{"formula": "pre-reaction complex of the gas-phase protolysis In(NH2)Cl2 + NH3 → In(NH2)2Cl + HCl", "case": "calculated as a singlet", "xc": "ωB97X-D3(BJ)", "entropy at 298 K and 1 bar relative to the separated reactants [J/(mol K)]": -137.3, "total Hirshfeld charge on the first reactant's atoms [e]": -0.28}
{"formula": "the product complex of the gas-phase ligand exchange NbCl5 + Ga(CH3)3 → Nb(CH3)Cl4 + Ga(CH3)2Cl", "case": "singlet", "xc": "ωB97X-D3(BJ)", "entropy at 298 K and 1 bar relative to the separated reactants [J/(mol K)]": -167.8, "Cl-Ga distance (additional bond between the two reactants) [Å]": 2.39, "Cl-Ga Mayer bond order (additional bond between the two reactants)": 0.45, "total Hirshfeld charge on the first reactant's atoms [e]": -0.02}
{"formula": "the reactant complex of the gas-phase protolysis Co(Me-amd)2 + HCl → Co(Me-amd)Cl + HMe-amd", "case": "quartet; HMe-amd: N,N'-dimethylacetamidine, Me-amd: N,N'-dimethylacetamidinate", "xc": "ωB97X-D3(BJ)", "entropy at 298 K and 1 bar relative to the separated reactants [J/(mol K)]": -123.2, "total Hirshfeld charge on the first reactant's atoms [e]": 0.16, "net spin population on the first reactant's atoms": 3.00}
{"formula": "post-reaction complex for the gas-phase ligand metathesis MoO(CH3)Cl3 + Al(CH3)3 → MoO(CH3)2Cl2 + Al(CH3)2Cl", "case": "calculated as a singlet", "xc": "ωB97X-D3(BJ)", "entropy at 298 K and 1 bar relative to the separated reactants [J/(mol K)]": -181.9, "Cl-Al distance (additional bond between the two reactants) [Å]": 2.36, "Cl-Al Mayer bond order (additional bond between the two reactants)": 0.48, "total Hirshfeld charge on the first reactant's atoms [e]": 0.06}
{"formula": "pre-reaction complex for the gas-phase abstraction reaction AlCl3 + GeH3 → AlCl2 + GeH3Cl", "case": "spin multiplicity 2", "xc": "ωB97X-D3(BJ)", "entropy at 298 K and 1 bar relative to the separated reactants [J/(mol K)]": -132.0, "Al-Ge distance (additional bond between the two reactants) [Å]": 2.74, "Al-Ge Mayer bond order (additional bond between the two reactants)": 0.43, "total Hirshfeld charge on the first reactant's atoms [e]": -0.21, "net spin population on the first reactant's atoms": 0.35}
{"formula": "pre-reaction complex of the gas-phase protolysis W(NH2)Br4 + NH3 → W(NH2)2Br3 + HBr", "case": "spin multiplicity 2", "xc": "ωB97X-D3(BJ)", "entropy at 298 K and 1 bar relative to the separated reactants [J/(mol K)]": -146.9, "total Hirshfeld charge on the first reactant's atoms [e]": -0.24, "net spin population on the first reactant's atoms": 0.98}
{"formula": "the product complex of the gas-phase abstraction SiH3N(CH3)2 + O → SiH3N(CH2)(CH3) + OH", "case": "triplet", "xc": "ωB97X-D3(BJ)", "entropy at 298 K and 1 bar relative to the separated reactants [J/(mol K)]": -92.2, "total Hirshfeld charge on the first reactant's atoms [e]": 0.21, "net spin population on the first reactant's atoms": 1.00}
{"formula": "reactant complex of the gas-phase oxidative addition Ir(hfac)(CO) + CH3OH → IrH(CH3O)(hfac)(CO)", "case": "singlet; hfac: hexafluoroacetylacetonate", "xc": "ωB97X-D3(BJ)", "entropy at 298 K and 1 bar relative to the separated reactants [J/(mol K)]": -166.9, "total Hirshfeld charge on the first reactant's atoms [e]": -0.27}
{"formula": "pre-reaction complex of the gas-phase oxidative addition NiCl2 + HI → NiHCl2I", "case": "spin triplet", "xc": "ωB97X-D3(BJ)", "entropy at 298 K and 1 bar relative to the separated reactants [J/(mol K)]": -105.1, "total Hirshfeld charge on the first reactant's atoms [e]": -0.29, "net spin population on the first reactant's atoms": 1.90}
{"formula": "the reactant complex of the gas-phase ligand exchange TaH3F2 + BH3 → TaH4F + BH2F", "case": "singlet", "xc": "ωB97X-D3(BJ)", "entropy at 298 K and 1 bar relative to the separated reactants [J/(mol K)]": -158.6, "Ta-B distance (additional bond between the two reactants) [Å]": 2.23, "Ta-B Mayer bond order (additional bond between the two reactants)": 0.62, "Ta-H distance (additional bond between the two reactants) [Å]": 2.03, "Ta-H Mayer bond order (additional bond between the two reactants)": 0.32, "H-B distance (additional bond between the two reactants) [Å]": 1.26}
{"formula": "reactant complex of the gas-phase protolysis W((CH3)3CN)2(N(CH3)2)2 + N2H4 → W((CH3)3CN)2(N(CH3)2)(NH2NH) + HN(CH3)2", "case": "calculated as a singlet", "xc": "ωB97X-D3(BJ)", "entropy at 298 K and 1 bar relative to the separated reactants [J/(mol K)]": -155.9, "total Hirshfeld charge on the first reactant's atoms [e]": 0.04}
{"formula": "ReF6·HN(CH3)2 adduct preceding gas-phase protolysis to Re(N(CH3)2)F5 and HF", "case": "spin multiplicity 2", "xc": "ωB97X-D3(BJ)", "entropy at 298 K and 1 bar relative to the separated reactants [J/(mol K)]": -176.1, "total Hirshfeld charge on the first reactant's atoms [e]": -0.33, "net spin population on the first reactant's atoms": 1.00}
{"formula": "pre-reaction complex of the gas-phase protolysis Ti(NH2)Br3 + NH3 → Ti(NH2)2Br2 + HBr", "case": "calculated as a singlet", "xc": "ωB97X-D3(BJ)", "entropy at 298 K and 1 bar relative to the separated reactants [J/(mol K)]": -159.8, "total Hirshfeld charge on the first reactant's atoms [e]": -0.22}
{"formula": "reactant complex of the gas-phase oxidative addition Ru(PhEt) + HBr → RuH(PhEt)Br", "case": "triplet; PhEt: ethylbenzene", "xc": "ωB97X-D3(BJ) (ωB97X-V for some structures)", "entropy at 298 K and 1 bar relative to the separated reactants [J/(mol K)]": -123.3}
{"formula": "product complex of the gas-phase ligand exchange AlHCl2 + AlH3 → AlH2Cl + AlH2Cl", "case": "calculated as a singlet", "xc": "ωB97X-D3(BJ)", "entropy at 298 K and 1 bar relative to the separated reactants [J/(mol K)]": -150.8, "Al-Al distance (additional bond between the two reactants) [Å]": 2.57, "Al-Al Mayer bond order (additional bond between the two reactants)": 0.39, "Al-H distance (additional bond between the two reactants) [Å]": 1.73, "Al-H Mayer bond order (additional bond between the two reactants)": 0.47, "total Hirshfeld charge on the first reactant's atoms [e]": -0.10}
{"formula": "reactant complex of the gas-phase abstraction Ta(N(CH3)2)5 + CH3 → Ta(CH3NCH2)(N(CH3)2)4 + CH4", "case": "spin multiplicity 2", "xc": "ωB97X-D3(BJ)", "entropy at 298 K and 1 bar relative to the separated reactants [J/(mol K)]": -134.6, "Ta-C distance (additional bond between the two reactants) [Å]": 3.11, "Ta-C Mayer bond order (additional bond between the two reactants)": 0.31, "total Hirshfeld charge on the first reactant's atoms [e]": -0.06, "net spin population on the first reactant's atoms": 0.14}
{"formula": "the reactant complex of the gas-phase ligand exchange Mo(N(CH3)2)4 + SiH2I2 → Mo(N(CH3)2)3I + SiH2IN(CH3)2", "case": "singlet", "xc": "ωB97X-D3(BJ) (ωB97X-V for some structures)", "entropy at 298 K and 1 bar relative to the separated reactants [J/(mol K)]": -201.8}
{"formula": "the reactant complex of the gas-phase ligand exchange In(CH3)F2 + Al(CH3)3 → In(CH3)2F + Al(CH3)2F", "case": "singlet", "xc": "ωB97X-D3(BJ)", "entropy at 298 K and 1 bar relative to the separated reactants [J/(mol K)]": -181.1, "In-Al distance (additional bond between the two reactants) [Å]": 2.65, "In-Al Mayer bond order (additional bond between the two reactants)": 0.21, "C-Al distance (additional bond between the two reactants) [Å]": 2.22, "C-Al Mayer bond order (additional bond between the two reactants)": 0.54, "total Hirshfeld charge on the first reactant's atoms [e]": -0.08}
{"formula": "post-reaction complex for the gas-phase ligand metathesis WH3(O)F + AlH3 → WH4(O) + AlH2F", "case": "calculated as a singlet", "xc": "ωB97X-D3(BJ)", "entropy at 298 K and 1 bar relative to the separated reactants [J/(mol K)]": -152.1, "W-Al distance (additional bond between the two reactants) [Å]": 2.73, "W-Al Mayer bond order (additional bond between the two reactants)": 0.24, "W-H distance (additional bond between the two reactants) [Å]": 1.81, "W-H Mayer bond order (additional bond between the two reactants)": 0.63, "O-Al distance (additional bond between the two reactants) [Å]": 1.85}
{"formula": "intermediate species in the vapor-phase ligand exchange of CoCl2 with AlH(CH3)2 producing CoHCl and Al(CH3)2Cl", "case": "quartet, with both the old and the new bonds", "xc": "ωB97X-D3(BJ)", "entropy at 298 K and 1 bar relative to the separated reactants [J/(mol K)]": -143.4, "Co-Al distance (additional bond between the two reactants) [Å]": 2.74, "Co-Al Mayer bond order (additional bond between the two reactants)": 0.24, "total Hirshfeld charge on the first reactant's atoms [e]": 0.01, "net spin population on the first reactant's atoms": 2.90}
{"formula": "the reactant complex of the gas-phase ligand exchange SiH3N(CH3)2 + SnCl4 → SiH2ClN(CH3)2 + SnHCl3", "case": "singlet", "xc": "ωB97X-D3(BJ)", "entropy at 298 K and 1 bar relative to the separated reactants [J/(mol K)]": -182.9, "N-Sn distance (additional bond between the two reactants) [Å]": 2.34, "N-Sn Mayer bond order (additional bond between the two reactants)": 0.44, "total Hirshfeld charge on the first reactant's atoms [e]": 0.20}
{"formula": "pre-reaction complex of the gas-phase oxidative addition Ru(CH2CHCH2)2 + CH3OH → RuH(CH2CHCH2)2(CH3O)", "case": "calculated as a singlet", "xc": "ωB97X-D3(BJ)", "entropy at 298 K and 1 bar relative to the separated reactants [J/(mol K)]": -163.5, "total Hirshfeld charge on the first reactant's atoms [e]": -0.17}
{"formula": "the product complex of the gas-phase abstraction CrO2Cl2 + SiCl3 → CrO2Cl + SiCl4", "case": "doublet", "xc": "ωB97X-D3(BJ)", "entropy at 298 K and 1 bar relative to the separated reactants [J/(mol K)]": -155.2, "total Hirshfeld charge on the first reactant's atoms [e]": -0.28, "net spin population on the first reactant's atoms": 0.99}
{"formula": "reactant complex (RC) for the ligand-exchange reaction SiH2(CH3)2 + BH3 → SiH3CH3 + BH2CH3 in the gas phase", "case": "calculated as a singlet", "xc": "ωB97X-D3(BJ)", "entropy at 298 K and 1 bar relative to the separated reactants [J/(mol K)]": -135.6, "Si-B distance (additional bond between the two reactants) [Å]": 2.20, "Si-B Mayer bond order (additional bond between the two reactants)": 0.33, "H-B distance (additional bond between the two reactants) [Å]": 1.29, "H-B Mayer bond order (additional bond between the two reactants)": 0.44, "total Hirshfeld charge on the first reactant's atoms [e]": 0.23}
{"formula": "product complex of the gas-phase protolysis Ti(N(CH3)2)3Cp + HCOOH → Ti(N(CH3)2)2(HCOO)Cp + HN(CH3)2", "case": "calculated as a singlet", "xc": "ωB97X-D3(BJ)", "entropy at 298 K and 1 bar relative to the separated reactants [J/(mol K)]": -154.9, "total Hirshfeld charge on the first reactant's atoms [e]": 0.22}
{"formula": "the reactant complex of the gas-phase silylation Ni(tmeda)Cl2 + SiH2Cl2 → Ni(SiHCl2)(tmeda)Cl + HCl", "case": "triplet; tmeda: tetramethylethylenediamine", "xc": "ωB97X-D3(BJ)", "entropy at 298 K and 1 bar relative to the separated reactants [J/(mol K)]": -167.9, "Ni-Cl distance (additional bond between the two reactants) [Å]": 2.94, "Ni-Cl Mayer bond order (additional bond between the two reactants)": 0.13, "Cl-Si distance (additional bond between the two reactants) [Å]": 3.08, "Cl-Si Mayer bond order (additional bond between the two reactants)": 0.13, "total Hirshfeld charge on the first reactant's atoms [e]": 0.03}
{"formula": "the reactant complex of the gas-phase abstraction SiH(N(CH3)2)3 + Cl → SiH(N(CH2)(CH3))(N(CH3)2)2 + HCl", "case": "doublet", "xc": "ωB97X-D3(BJ)", "entropy at 298 K and 1 bar relative to the separated reactants [J/(mol K)]": -118.1, "Si-Cl distance (additional bond between the two reactants) [Å]": 3.06, "Si-Cl Mayer bond order (additional bond between the two reactants)": 0.13, "N-Cl distance (additional bond between the two reactants) [Å]": 2.41, "N-Cl Mayer bond order (additional bond between the two reactants)": 0.42, "total Hirshfeld charge on the first reactant's atoms [e]": 0.27}
{"formula": "intermediate of the gas-phase ligand exchange Ru(CH2CHCH2)2(cod) + Al(CH3)3 → Ru(CH2CHCH2)(CH3)(cod) + Al(CH2CHCH2)(CH3)2", "case": "singlet, with both the old and the new bonds; cod: 1,5-cyclooctadiene", "xc": "ωB97X-D3(BJ)", "entropy at 298 K and 1 bar relative to the separated reactants [J/(mol K)]": -185.4, "Ru-Al distance (additional bond between the two reactants) [Å]": 2.56, "Ru-Al Mayer bond order (additional bond between the two reactants)": 0.29, "total Hirshfeld charge on the first reactant's atoms [e]": 0.14}
{"formula": "post-reaction complex for the gas-phase ligand metathesis Nb(CH3O)5 + AlCl3 → Nb(CH3O)4Cl + Al(CH3O)Cl2", "case": "calculated as a singlet", "xc": "ωB97X-D3(BJ)", "entropy at 298 K and 1 bar relative to the separated reactants [J/(mol K)]": -209.8, "O-Al distance (additional bond between the two reactants) [Å]": 1.79, "O-Al Mayer bond order (additional bond between the two reactants)": 0.74, "total Hirshfeld charge on the first reactant's atoms [e]": 0.32}
{"formula": "post-reaction complex for the gas-phase ligand metathesis RhCl(CO)2 + Ga(CH3)3 → Rh(CH3)(CO)2 + Ga(CH3)2Cl", "case": "calculated as a singlet", "xc": "ωB97X-D3(BJ)", "entropy at 298 K and 1 bar relative to the separated reactants [J/(mol K)]": -182.7, "Rh-Ga distance (additional bond between the two reactants) [Å]": 2.50, "Rh-Ga Mayer bond order (additional bond between the two reactants)": 0.42, "total Hirshfeld charge on the first reactant's atoms [e]": 0.05}
{"formula": "pre-reaction complex of the gas-phase protolysis Ta(CH3)3Cl2 + CH3SH → Ta(CH3S)(CH3)3Cl + HCl", "case": "calculated as a singlet", "xc": "ωB97X-D3(BJ)", "entropy at 298 K and 1 bar relative to the separated reactants [J/(mol K)]": -167.4, "total Hirshfeld charge on the first reactant's atoms [e]": -0.22}
{"formula": "reactant complex of the gas-phase reaction MoCp2 + Si(OH)(NH2)3 → MoH(OSi(NH2)3)Cp2", "case": "triplet; second reactant: a molecular model of a silanol on nitride; surface modeled: silicon nitride", "xc": "ωB97X-D3(BJ)", "entropy at 298 K and 1 bar relative to the separated reactants [J/(mol K)]": -157.4, "total Hirshfeld charge on the first reactant's atoms [e]": 0.04, "net spin population on the first reactant's atoms": 1.98}